DFT results

When a (101)-oriented Co3Si surface (I4/mcm) (thickness t = 8.0 Å) is calculated with DFT-PBEsol, the N(E) within ~0.2 eV of E_F is 1.219 states/eV per atom, the spin polarisation of the electronic states near the Fermi level is -59.73 % and the maximum local spin moment is 1.657 μB. When a (100)-oriented ScPd5Ag2 surface (I4/mmm) (thickness t = 8.0 Å) is calculated with r2SCAN+D3(BJ), the N(E) within ~0.2 eV of E_F is 0.461 states/eV per atom. We ran DFT-PBEsol on a (10-10)-oriented Cu4Zn3Al2 surface (P-3m1) (thickness t = 7.2 Å) (remark: doubtful: the cells may differ in a second way, such as a distortion that only some of them made, so their differences needn't come from the stated change) and found that its N(E) within ~0.2 eV of E_F is 0.284 states/eV per atom. We ran HSEsol on a (100)-oriented Hf2ZrNbN4 surface (I-4m2) (thickness t = 11.2 Å) and found that its N(E) within ~0.2 eV of E_F is 0.288 states/eV per atom. When a (001)-oriented ZrPtSi2 surface (Cmcm) (thickness t = 7.8 Å) is calculated with hybrid DFT (HSE06), the N(E) within ~0.2 eV of E_F is 0.406 states/eV per atom. We ran MVS on a (110)-oriented CaMgLa2 surface (P4/mmm) (thickness t = 8.5 Å) and found that its N(E) within ~0.2 eV of E_F is 0.730 states/eV per atom. We ran DFT (LDA) on a (100)-oriented Cu7Al3 surface (C2/m) (thickness t = 12.8 Å) and found that its N(E) within ~0.2 eV of E_F is 0.356 states/eV per atom. When TaReSi (P-62m) is calculated with MS1, the N(E) within ~0.2 eV of E_F is 0.661 states/eV per atom.